gaseous CCl2Br2, name: dibromodichloromethane | CCSD(T)//ωB97X-D3(BJ) | vertical ionization energy: 10.59 eV
gaseous Hf(NMe2)(OH)3, name: (dimethylamido)trihydroxohafnium | r2SCAN-D4//ωB97X-D3(BJ) (remark: not checked against measurements) | vertical ionization energy: 7.73 eV | adiabatic ionization energy: 7.22 eV
gaseous Si(OH)(OMe)2, name: hydroxodimethoxosilicon | PBE0-D3(BJ)//ωB97X-D3(BJ) (remark: not checked against measurements) | vertical ionization energy: 7.85 eV | adiabatic ionization energy: 6.36 eV | vertical electron affinity: 0.46 eV | adiabatic electron affinity: 1.28 eV | anion vertical detachment energy: 2.27 eV
gaseous SnCl3(OCH2CF3), name: trichloro(2,2,2-trifluoroethoxo)tin | ωB97M-V//ωB97X-D3(BJ) (remark: not checked against measurements) | vertical ionization energy: 11.37 eV | adiabatic ionization energy: 10.47 eV | vertical electron affinity: 1.06 eV | adiabatic electron affinity: 2.52 eV | anion vertical detachment energy: 3.93 eV